## amorphous InZnO_x (In/Zn = 2/1), In atom (bonded to 5 O; 3.79 Å from the defect) at interstitial H (charge -1; as a hydroxyl; nearest metals Zn at 2.5 Å, In at 2.5 Å, Zn at 2.5 Å, In at 2.9 Å and Zn at 3.1 Å)
r2SCAN results
remark: not checked against measurements; a learned potential made the glass; it may ionize in a larger cell; metals trap two of the electrons, and in HSE06 such forms are almost never as stable as charge +1; without the cell's charged background, about 0.2 eV higher per unit of positive charge; with the core hole its sign may differ
initial-state In 1s binding energy relative to the average for indium in the defect-free film: 0.09 eV
initial-state ΔBE(In 1s) vs. the same atom without the defect: 0.13 eV

## amorphous In-Ga-Zn-O (In:Ga:Zn = 2:1:2), In atom (bonded to 6 O; 3.28 Å from the defect) at interstitial H (charge +1; as a hydroxyl; nearest metals In at 2.5 Å, In at 2.5 Å, In at 2.7 Å, Zn at 3.0 Å and In at 3.3 Å)
r2SCAN results
remark: not checked against measurements; a learned potential made the glass; without the cell's charged background, about 0.2 eV higher per unit of positive charge; with the core hole its sign may differ
initial-state In 1s binding energy relative to the average for indium in the defect-free film: -0.11 eV
initial-state ΔBE(In 1s) vs. the same atom without the defect: 0.11 eV

## amorphous In-Ga-Zn oxide (In:Ga:Zn = 4:2:3), In atom (bonded to 5 O; 3.99 Å from the defect) (the higher in shift of 2 such) at an O vacancy with one H 2.2 Å away (charge -1; as H on metal; the missing O was bonded to 1 In, 1 Ga and 2 Zn; the metals nearest to the vacant site are Zn at 1.4 Å, Ga at 1.5 Å, Zn at 2.0 Å, In at 2.4 Å and Zn at 3.4 Å)
r2SCAN results
remark: not checked against measurements; a learned potential made the glass; it may ionize in a larger cell; metals trap two of the electrons, and in HSE06 such forms are almost never as stable as charge +1; without the cell's charged background, about 0.2 eV higher per unit of positive charge; with the core hole its sign may differ
initial-state In 1s binding energy relative to the average for indium in the defect-free film: 0.00 eV
initial-state ΔBE(In 1s) vs. the same atom without the defect: -0.18 eV

## amorphous InZnO_x (In/Zn = 1/3), In atom (bonded to 5 O; to 6 O without the defect; 2.66 Å from the defect) at interstitial H (charge -1; as a hydroxyl; nearest metals Zn at 2.5 Å, In at 2.5 Å, Zn at 2.6 Å, In at 2.7 Å and Zn at 2.7 Å)
r2SCAN results
remark: not checked against measurements; a learned potential made the glass; it may ionize in a larger cell; metals trap two of the electrons, and in HSE06 such forms are almost never as stable as charge +1; without the cell's charged background, about 0.2 eV higher per unit of positive charge; with the core hole its sign may differ
initial-state In 1s binding energy relative to the average for indium in the defect-free film: 0.20 eV
initial-state ΔBE(In 1s) vs. the same atom without the defect: 0.21 eV

## amorphous InGaZnO4 of low density (4.75 g/cm³), In atom (with a share of the trapped electrons; neighbours O at 2.14, 2.22 and 2.27 Å; nearest metal Ga at 3.00 Å; 1.71 Å from the defect) at an O vacancy holding one H (charge -1; as H on metal; the missing O was bonded to 2 In, 1 Ga and 1 Zn; nearest metals In at 1.7 Å, Ga at 2.0 Å, In at 2.4 Å, Zn at 2.7 Å and Zn at 3.4 Å)
r2SCAN results
remark: not checked against measurements; a learned potential made the glass; it may ionize in a larger cell; metals trap two of the electrons, and in HSE06 such forms are almost never as stable as charge +1; without the cell's charged background, about 0.2 eV higher per unit of positive charge; with the core hole its sign may differ
initial-state In 1s binding energy relative to the average for indium in the defect-free film: 0.24 eV
initial-state ΔBE(In 1s) vs. the same atom without the defect: -0.17 eV

## amorphous In-Ga-Zn-O (In:Ga:Zn = 10:1:1), In atom (neighbours O at 2.09, 2.10, 2.16, 2.16 and 2.30 Å; nearest metal Ga at 3.01 Å), defect-free, quenched sample 6
r2SCAN results
remark: not checked against measurements; a learned potential made the glass
initial-state In 1s binding energy relative to the average for indium in the defect-free film: 0.17 eV

## amorphous In-Ga-Zn-O (In:Ga:Zn = 4:1:1), In atom (bonded to 6 O; to 5 O without the defect; 3.92 Å from the defect) at an O vacancy holding one H (charge -1; as H on metal; the missing O was bonded to 4 In; nearest metals In at 1.6 Å, In at 2.0 Å, In at 2.3 Å, In at 2.7 Å and In at 3.8 Å)
r2SCAN results
remark: not checked against measurements; a learned potential made the glass; it may ionize in a larger cell; metals trap two of the electrons, and in HSE06 such forms are almost never as stable as charge +1; without the cell's charged background, about 0.2 eV higher per unit of positive charge; with the core hole its sign may differ
initial-state In 1s binding energy relative to the average for indium in the defect-free film: 0.01 eV
initial-state ΔBE(In 1s) vs. the same atom without the defect: -0.09 eV

## amorphous In-Ga-Zn-O (In:Ga:Zn = 3:2:1), In atom (bonded to 4 O; to 5 O without the defect; 3.27 Å from the defect) at an O vacancy holding two H (charge +2; as one H on metal and a hydroxyl; the missing O was bonded to 2 In and 1 Ga; nearest metals In at 2.0 Å, In at 2.1 Å, Ga at 2.8 Å, Ga at 3.0 Å and Ga at 3.4 Å)
r2SCAN results
remark: not checked against measurements; a learned potential made the glass; without the cell's charged background, about 0.2 eV higher per unit of positive charge; with the core hole its sign may differ
initial-state In 1s binding energy relative to the average for indium in the defect-free film: 0.43 eV
initial-state ΔBE(In 1s) vs. the same atom without the defect: 0.25 eV

## amorphous In-Ga-Zn oxide (In:Ga:Zn = 2:3:1), In atom (with a share of the trapped electrons; neighbours O at 2.08, 2.12, 2.12 and 2.36 Å; nearest metal Zn at 2.53 Å; 2.2 Å from the defect) at an O vacancy with one H 2.9 Å away (charge -1; as H on metal; the missing O was bonded to 2 In and 2 Ga; the metals nearest to the vacant site are Zn at 0.9 Å, In at 2.2 Å, In at 2.4 Å, Ga at 2.6 Å and Zn at 3.4 Å)
r2SCAN results
remark: not checked against measurements; a learned potential made the glass; metals trap two of the electrons, and in HSE06 such forms are almost never as stable as charge +1; without the cell's charged background, about 0.2 eV higher per unit of positive charge; with the core hole its sign may differ
initial-state In 1s binding energy relative to the average for indium in the defect-free film: -0.08 eV
initial-state ΔBE(In 1s) vs. the same atom without the defect: 0.06 eV

## amorphous InGaO_x (In/Ga = 2/1), In atom (bonded to 5 O; to 6 O without the defect; 2.43 Å from the defect) at an O vacancy holding one H (charge -1; as H on metal; the missing O was bonded to 4 In; nearest metals In at 2.0 Å, In at 2.2 Å, In at 2.4 Å, In at 2.6 Å and Ga at 3.4 Å)
r2SCAN results
remark: not checked against measurements; a learned potential made the glass; it may ionize in a larger cell; metals trap two of the electrons, and in HSE06 such forms are almost never as stable as charge +1; includes a lasting rearrangement of the glass; without the cell's charged background, about 0.2 eV higher per unit of positive charge; with the core hole its sign may differ
initial-state In 1s binding energy relative to the average for indium in the defect-free film: 0.00 eV
initial-state ΔBE(In 1s) vs. the same atom without the defect: 0.36 eV

## amorphous InGaO_x (In/Ga = 1/2), In atom (bonded to 6 O; 3.62 Å from the defect) at an O vacancy with one H 2.7 Å away (charge -1; as H on metal; the missing O was bonded to 1 In and 2 Ga; the metals nearest to the vacant site are Ga at 0.8 Å, In at 2.3 Å, Ga at 2.8 Å, Ga at 3.2 Å and Ga at 3.5 Å)
r2SCAN results
remark: not checked against measurements; a learned potential made the glass; metals trap two of the electrons, and in HSE06 such forms are almost never as stable as charge +1; without the cell's charged background, about 0.2 eV higher per unit of positive charge; with the core hole its sign may differ
initial-state In 1s binding energy relative to the average for indium in the defect-free film: -0.33 eV
initial-state ΔBE(In 1s) vs. the same atom without the defect: -0.30 eV

## amorphous InZnO_x (In/Zn = 1/5), In atom (with a share of the trapped electrons; neighbours O at 2.06, 2.15 and 2.33 Å; nearest metal Zn at 2.61 Å; 5.18 Å from the defect) at interstitial H (charge -1; as a hydroxyl; nearest metals Zn at 2.3 Å, Zn at 2.3 Å, Zn at 2.5 Å, Zn at 2.5 Å and In at 2.6 Å)
r2SCAN results
remark: not checked against measurements; a learned potential made the glass; it may ionize in a larger cell; metals trap two of the electrons, and in HSE06 such forms are almost never as stable as charge +1; without the cell's charged background, about 0.2 eV higher per unit of positive charge; with the core hole its sign may differ
initial-state In 1s binding energy relative to the average for indium in the defect-free film: 0.07 eV
initial-state ΔBE(In 1s) vs. the same atom without the defect: 0.08 eV

## a-In<sub>2</sub>O<sub>3</sub>, In atom (bonded to 5 O; 3.76 Å from the defect) at an O vacancy (charge +2; the missing O was bonded to 4 In; nearest metals In at 2.4 Å, In at 2.4 Å, In at 2.4 Å, In at 2.5 Å and In at 3.1 Å)
r2SCAN results
remark: not checked against measurements; a learned potential made the glass; without the cell's charged background, about 0.2 eV higher per unit of positive charge; with the core hole its sign may differ
initial-state In 1s binding energy relative to the average for indium in the defect-free film: -0.07 eV
initial-state ΔBE(In 1s) vs. the same atom without the defect: 0.37 eV

## amorphous In-Ga-Zn oxide (In:Ga:Zn = 1:3:2), In atom (with a share of the trapped electrons; neighbours O at 2.09, 2.18, 2.38 and 2.40 Å; nearest metal Zn at 2.88 Å; 1.54 Å from the defect) at an O vacancy (charge 0; the missing O was bonded to 1 In, 1 Ga and 2 Zn; nearest metals In at 1.5 Å, Zn at 1.8 Å, Ga at 2.0 Å, Zn at 2.5 Å and Ga at 3.6 Å)
r2SCAN results
remark: not checked against measurements; a learned potential made the glass; with the core hole its sign may differ
initial-state In 1s binding energy relative to the average for indium in the defect-free film: -0.08 eV
initial-state ΔBE(In 1s) vs. the same atom without the defect: 0.34 eV

## amorphous In-Ga-Zn oxide (In:Ga:Zn = 5:1:3), In atom (bonded to 5 O; 2.93 Å from the defect) at interstitial H (charge +1; as a hydroxyl; nearest metals In at 2.6 Å, In at 2.6 Å, In at 2.7 Å, In at 2.7 Å and In at 2.8 Å)
r2SCAN results
remark: not checked against measurements; a learned potential made the glass; without the cell's charged background, about 0.2 eV higher per unit of positive charge; with the core hole its sign may differ
initial-state In 1s binding energy relative to the average for indium in the defect-free film: -0.14 eV
initial-state ΔBE(In 1s) vs. the same atom without the defect: 0.02 eV

## amorphous In-Ga-Zn oxide (In:Ga:Zn = 1:2:1), In atom (bonded to 6 O; 2.74 Å from the defect) at interstitial H (charge -1; as a hydroxyl; nearest metals In at 2.5 Å, Zn at 2.6 Å, In at 2.7 Å, In at 2.7 Å and Zn at 2.8 Å)
r2SCAN results
remark: not checked against measurements; a learned potential made the glass; it may ionize in a larger cell; metals trap two of the electrons, and in HSE06 such forms are almost never as stable as charge +1; includes a lasting rearrangement of the glass; without the cell's charged background, about 0.2 eV higher per unit of positive charge; with the core hole its sign may differ
initial-state In 1s binding energy relative to the average for indium in the defect-free film: 0.10 eV
initial-state ΔBE(In 1s) vs. the same atom without the defect: 0.46 eV

## amorphous InGaO_x (In/Ga = 3/1), In atom (bonded to 5 O; 2.59 Å from the defect) at interstitial H (charge +1; as a hydroxyl; nearest metals In at 2.4 Å, In at 2.6 Å, Ga at 2.8 Å, In at 2.8 Å and In at 3.0 Å)
r2SCAN results
remark: not checked against measurements; a learned potential made the glass; includes a lasting rearrangement of the glass; without the cell's charged background, about 0.2 eV higher per unit of positive charge; with the core hole its sign may differ
initial-state In 1s binding energy relative to the average for indium in the defect-free film: 0.10 eV
initial-state ΔBE(In 1s) vs. the same atom without the defect: -0.03 eV

## amorphous InZnO_x (In/Zn = 1/1), In atom (neighbours O at 2.13, 2.14, 2.19, 2.23 and 2.29 Å; H at 1.95 Å; nearest metal Zn at 3.12 Å; 1.94 Å from the defect) at an O vacancy holding two H (charge 0; as two H on metals; the missing O was bonded to 3 In; nearest metals In at 1.9 Å, In at 2.3 Å, In at 2.4 Å, Zn at 3.2 Å and Zn at 3.3 Å)
r2SCAN results
remark: not checked against measurements; a learned potential made the glass; includes a lasting rearrangement of the glass; with the core hole its sign may differ
initial-state In 1s binding energy relative to the average for indium in the defect-free film: 0.06 eV
initial-state ΔBE(In 1s) vs. the same atom without the defect: 0.18 eV

## amorphous InGaO_x (In/Ga = 1/1), In atom (neighbours O at 2.07, 2.10, 2.12, 2.30 and 2.32 Å; nearest metal In at 3.18 Å; 1.93 Å from the defect) at an O vacancy (charge +2; the missing O was bonded to 2 In and 1 Ga; nearest metals In at 1.9 Å, In at 2.3 Å, Ga at 2.6 Å, Ga at 3.1 Å and In at 3.2 Å)
r2SCAN results
remark: not checked against measurements; a learned potential made the glass; without the cell's charged background, about 0.2 eV higher per unit of positive charge; with the core hole its sign may differ
initial-state In 1s binding energy relative to the average for indium in the defect-free film: 0.50 eV
initial-state ΔBE(In 1s) vs. the same atom without the defect: 0.84 eV

## amorphous InZnO_x (In/Zn = 5/1), In atom (bonded to 4 O; 3.92 Å from the defect) at an O vacancy holding one H (charge +1; as H on metal; the missing O was bonded to 4 In; nearest metals In at 2.0 Å, In at 2.3 Å, In at 2.5 Å, In at 2.9 Å and Zn at 3.4 Å)
r2SCAN results
remark: not checked against measurements; a learned potential made the glass; without the cell's charged background, about 0.2 eV higher per unit of positive charge; with the core hole its sign may differ
initial-state In 1s binding energy relative to the average for indium in the defect-free film: 0.25 eV
initial-state ΔBE(In 1s) vs. the same atom without the defect: 0.00 eV

## amorphous In-Ga-Zn-O (In:Ga:Zn = 3:1:2), In atom (bonded to 6 O; 3.96 Å from the defect) at interstitial H (charge +1; as a hydroxyl; nearest metals In at 2.5 Å, Ga at 2.5 Å, In at 2.6 Å, In at 2.7 Å and Zn at 2.8 Å)
r2SCAN results
remark: not checked against measurements; a learned potential made the glass; without the cell's charged background, about 0.2 eV higher per unit of positive charge; with the core hole its sign may differ
initial-state In 1s binding energy relative to the average for indium in the defect-free film: -0.30 eV
initial-state ΔBE(In 1s) vs. the same atom without the defect: 0.00 eV

## amorphous In-Ga-Zn-O (In:Ga:Zn = 2:1:3), In atom (bonded to 5 O; to 6 O without the defect; 2.29 Å from the defect) at an O vacancy holding one H (charge +1; as H on metal; the missing O was bonded to 2 In and 2 Zn; nearest metals Zn at 2.0 Å, In at 2.3 Å, In at 2.3 Å, Zn at 3.0 Å and Zn at 3.1 Å)
r2SCAN results
remark: not checked against measurements; a learned potential made the glass; without the cell's charged background, about 0.2 eV higher per unit of positive charge; with the core hole its sign may differ
initial-state In 1s binding energy relative to the average for indium in the defect-free film: 0.16 eV
initial-state ΔBE(In 1s) vs. the same atom without the defect: 0.47 eV

## amorphous In-Ga-Zn oxide (In:Ga:Zn = 1:1:2), In atom (neighbours O at 2.07, 2.08, 2.11, 2.22, 2.32 and 2.39 Å; nearest metal Ga at 2.98 Å), defect-free, quenched sample 7
r2SCAN results
remark: not checked against measurements; a learned potential made the glass
initial-state In 1s binding energy relative to the average for indium in the defect-free film: -0.28 eV

## amorphous InZnO_x (In/Zn = 1/2), In atom (with a share of the trapped electrons; neighbours O at 2.11, 2.16 and 2.39 Å; nearest metal In at 3.10 Å; 3.88 Å from the defect) at an O vacancy holding one H (charge -1; as H on metal; the missing O was bonded to 2 In and 2 Zn; nearest metals Zn at 1.9 Å, In at 2.1 Å, Zn at 2.4 Å, In at 2.5 Å and Zn at 2.9 Å)
r2SCAN results
remark: not checked against measurements; a learned potential made the glass; it may ionize in a larger cell; metals trap two of the electrons, and in HSE06 such forms are almost never as stable as charge +1; includes a lasting rearrangement of the glass; without the cell's charged background, about 0.2 eV higher per unit of positive charge; with the core hole its sign may differ
initial-state In 1s binding energy relative to the average for indium in the defect-free film: 0.25 eV
initial-state ΔBE(In 1s) vs. the same atom without the defect: 0.07 eV

## amorphous In-Ga-Zn-O (In:Ga:Zn = 2:1:1), In atom (with a share of the trapped electrons; neighbours O at 2.14, 2.23, 2.23 and 2.54 Å; nearest metal Ga at 2.80 Å; 1.75 Å from the defect) at an O vacancy with one H 2.1 Å away (charge -1; as H on metal; the missing O was bonded to 2 In and 1 Ga; the metals nearest to the vacant site are Ga at 1.5 Å, In at 1.7 Å, In at 2.3 Å, Ga at 3.8 Å and In at 3.9 Å)
r2SCAN results
remark: not checked against measurements; a learned potential made the glass; metals trap two of the electrons, and in HSE06 such forms are almost never as stable as charge +1; without the cell's charged background, about 0.2 eV higher per unit of positive charge; with the core hole its sign may differ
initial-state In 1s binding energy relative to the average for indium in the defect-free film: 0.30 eV
initial-state ΔBE(In 1s) vs. the same atom without the defect: 0.29 eV

## amorphous In-Ga-Zn oxide (In:Ga:Zn = 3:1:1), In atom (with a share of the trapped electrons; neighbours O at 2.11, 2.27 and 2.28 Å; nearest metal In at 2.94 Å; 2.64 Å from the defect) at an O vacancy holding one H (charge -1; as H on metal; the missing O was bonded to 2 In and 2 Zn; nearest metals Zn at 1.7 Å, In at 2.2 Å, Zn at 2.3 Å, In at 2.6 Å and Zn at 3.7 Å)
r2SCAN results
remark: not checked against measurements; a learned potential made the glass; it may ionize in a larger cell; metals trap two of the electrons, and in HSE06 such forms are almost never as stable as charge +1; without the cell's charged background, about 0.2 eV higher per unit of positive charge; with the core hole its sign may differ
initial-state In 1s binding energy relative to the average for indium in the defect-free film: 0.51 eV
initial-state ΔBE(In 1s) vs. the same atom without the defect: 0.36 eV